{"formula": "Ag1 Co2", "sg": "I4/mmm", "case": "-3.6% biaxial strain parallel to (001), zero out-of-plane strain", "xc": "MACE-MPA-0 (machine-learned potential)", "ΔE vs. the undeformed cell [meV/atom]": 34.55, "average in-plane stress (tensile positive) [GPa]": -12.75}
{"formula": "C1 Hf1 N2 Ti2", "sg": "Imm2", "case": "+1% [100] uniaxial strain", "xc": "PET-MAD-S 1.6 (machine-learned potential)", "ΔE vs. the undeformed cell [meV/atom]": 1.169, "uniaxial normal stress (compression negative) [GPa]": 3.625}
{"formula": "Al6 Se7", "sg": "P21/m", "case": "under biaxial strain of +2% in the (100) plane", "xc": "DFT-PBE", "ΔE vs. the undeformed cell [meV/atom]": 4.654, "average in-plane stress (tensile positive) [GPa]": 1.755}
{"formula": "HfSnS2Se2", "sg": "P2/m", "case": "+1% biaxial strain in the (100) plane", "xc": "LAK", "remark": "doubtful: it includes the strain energy of another functional's geometry", "ΔE vs. the undeformed cell [meV/atom]": -4.105}
{"formula": "Se1 Sn3 Te2", "sg": "C2/m", "case": "+0.8% [010] uniaxial strain", "xc": "DFT-r2SCAN", "ΔE vs. the undeformed cell [meV/atom]": 0.307, "uniaxial normal stress (compression negative) [GPa]": 0.428}
{"formula": "Al2O3", "sg": "R3m", "case": "+1.5% biaxial strain in the (0001) plane", "xc": "DFT-PBEsol", "ΔE vs. the undeformed cell [meV/atom]": 6.734, "average in-plane stress (tensile positive) [GPa]": 7.647}
{"formula": "Eu1 Ge2", "sg": "P6/mmm", "case": "under biaxial strain of +1% in the (0001) plane", "xc": "PET-OMat-S (machine-learned potential)", "ΔE vs. the undeformed cell [meV/atom]": 1.777, "average in-plane stress (tensile positive) [GPa]": 1.092}
{"formula": "cubic perovskite SrTiO3", "case": "+1.5% [111] uniaxial strain", "xc": "rigid-ion Morse (force field)", "ΔE vs. the undeformed cell [meV/atom]": 2.516, "uniaxial normal stress (compression negative) [GPa]": 4.440}
{"formula": "Ge1 Si1", "sg": "R3m", "case": "+1% biaxial strain parallel to (11-20), zero out-of-plane strain", "xc": "GFN1-xTB (tight binding)", "ΔE vs. the undeformed cell [meV/atom]": 2.539, "average in-plane stress (tensile positive) [GPa]": 1.719}
{"formula": "tetragonal Mn2Sb", "case": "-1.5% [001] uniaxial strain", "xc": "PET-OMat-S (machine-learned potential)", "ΔE vs. the undeformed cell [meV/atom]": 1.540, "uniaxial normal stress (compression negative) [GPa]": 0.688}
{"formula": "Al1 Ga1 O4 Zn1", "sg": "R3m", "case": "-3% [11-20] uniaxial strain", "xc": "DFT-PBE", "ΔE vs. the undeformed cell [meV/atom]": 4.136, "uniaxial normal stress (compression negative) [GPa]": -4.037}
{"formula": "Mo4SSe7", "sg": "Pm", "case": "-1.5% biaxial strain in the (001) plane", "xc": "PET-MAD-S 1.6+D3(BJ) (machine-learned potential)", "ΔE vs. the undeformed cell [meV/atom]": 5.647, "average in-plane stress (tensile positive) [GPa]": -3.071}
{"formula": "Mg1 O2 Zn1", "sg": "P3m1", "case": "under biaxial strain of +2% in the (11-20) plane", "xc": "rigid-ion Morse (force field)", "ΔE vs. the undeformed cell [meV/atom]": 4.397, "average in-plane stress (tensile positive) [GPa]": 3.107}
{"formula": "La2 Mg1 O4", "sg": "I4/mmm", "case": "[110]–[001] shear strain: +0.75%", "xc": "MACE-MPA-0+D3(BJ) (machine-learned potential)", "ΔE vs. the undeformed cell [meV/atom]": 0.177, "shearing stress [GPa]": 0.566}
{"formula": "RuCoNi2Si8", "sg": "P2/m", "case": "-3% biaxial strain in the (001) plane, other dimensions held", "xc": "DFT (LDA)", "remark": "doubtful", "ΔE vs. the undeformed cell [meV/atom]": 33.61}
{"formula": "B2 PtAl", "case": "under biaxial strain of +1.5% in the (001) plane", "xc": "MEAM (force field)", "ΔE vs. the undeformed cell [meV/atom]": 2.640, "average in-plane stress (tensile positive) [GPa]": 1.763}